Computed values

When Pb2RuF8 in C2/m is calculated with r²SCAN shifted to the HSE06 gap, the refractive index at 589 nm (at 46° from c) is 1.74, the refractive index at 589 nm (along b) is 1.75 and the refractive index at 589 nm (at 26° from a) is 1.80.
When the Ni-Pt-Cu-Sn compound NiPtCuSn in Pmmm, No. 47 is calculated with DFT (r2SCAN), the electrons per atom (filled shells, Ni 3d) is 8.9, the band centre from the Fermi level (filled shells, Ni 3d) is -1.76 eV, the electrons per atom (filled shells, Pt 5d) is 9.1, the band centre from the Fermi level (filled shells, Pt 5d) is -3.87 eV, the electrons per atom (filled shells, Cu 3d) is 9.7 and the band centre from the Fermi level (filled shells, Cu 3d) is -3.16 eV.
When the sodium gallium tungsten oxide NaGaWO5 in C2/c, No. 15 is calculated with r²SCAN shifted to the HSE06 gap, the refractive index at 589 nm (along b) is 2.09, the refractive index at 589 nm (perpendicular to the bc plane) is 2.09 and the refractive index at 589 nm (along c) is 2.14.
We ran DFT (r2SCAN) on the silver zinc antimonide AgZnSb in Aem2, No. 39 and found that its states at the Fermi level per eV per atom of its element (Ag 4d) is 0.011, its states at the Fermi level per eV per atom of its element (Zn 3d) is 0.001, its states at the Fermi level per eV per atom of its element (Sb 5s) is 0.008 and its states at the Fermi level per eV per atom of its element (Sb 5p) is 0.077.
We ran DFT (r2SCAN) on YPu3N4 in Cmmm and found that its site moments (Y) is 0.06 μB.
When wurtzite mercuric telluride is calculated with hybrid DFT (HSE06), the calculated band gap with spin-orbit coupling is 0.00 eV. As measured, HgTe (F-43m) has a band gap of 0.0 eV (300 K).
When the La-Cu-Sn compound LaCu2Sn in P63/mmc, No. 194 is calculated with DFT (r2SCAN), the states at the Fermi level is 0.86 per eV per atom.
When the lanthanum aluminum silicide La3Al2Si2 in Immm, No. 71 is calculated with DFT (r2SCAN), the plasma frequency is 2.09 eV, the rms Fermi velocity is 3.24 ×10⁵ m/s, the resistivity times mean free path is 40.7 ×10⁻¹⁶ Ω m², the lowest plasma frequency is 0.90 eV, the highest plasma frequency is 3.15 eV and the resistivity times mean free path along best axis is 19.7 ×10⁻¹⁶ Ω m².
We ran r²SCAN+rVV10 on Cd3(C4O4)2(OH)2 in C2/m, No. 12 and found that its energy of formation is -0.83 eV/atom.
We ran r²SCAN+U on rubidium vanadyl phosphate in P212121, No. 19 and found that its shear modulus is 18.4 GPa, its Young's modulus is 47.6 GPa, its Poisson ratio is 0.29, its density is 3.26 g/cm³, its hydrostatic bulk modulus is 37.5 GPa and its universal anisotropy index is 1.1.
We ran r²SCAN+SOC on RbKCa2As2 in P4mm and found that its valence spin splitting is 0.00 meV, its valence spin splitting coefficient α is 0.10 eV Å and its conduction spin splitting is 0.00 meV.
When RbLiN2H4S2O6 in P-1, No. 2 is calculated with DFT (r2SCAN), the electrons per atom (filled shells, S 3p) is 1.3, the band centre from the valence band top (filled shells, S 3p) is -6.24 eV, the electrons per atom (filled shells, O 2p) is 4.9 and the band centre from the valence band top (filled shells, O 2p) is -2.69 eV.
When the francium telluride Fr2Te in Fm-3m, No. 225 is calculated with r²SCAN+rVV10 shifted to the HSE06 gap, the direct absorption at 589 nm is 0.00 per μm and the efficiency of an ideal solar cell 0.5 μm thick by direct absorption is 7.0 %.
When WMo4Cr in P4/mmm is calculated with DFT (r2SCAN), the resistivity times mean free path along worst axis is 9.52 ×10⁻¹⁶ Ω m² and the spin polarisation of current is -32 %.
We ran DFT (r2SCAN) on RhPt6Au in P4/mmm and found that its states at Fermi level with spin-orbit coupling is 1.13 per eV per atom.
When AlSiPS in P3m1, No. 156 is calculated with r²SCAN+rVV10, the energy above hull is 110 meV/atom, the cohesive energy is 4.39 eV/atom and the density is 2.29 g/cm³.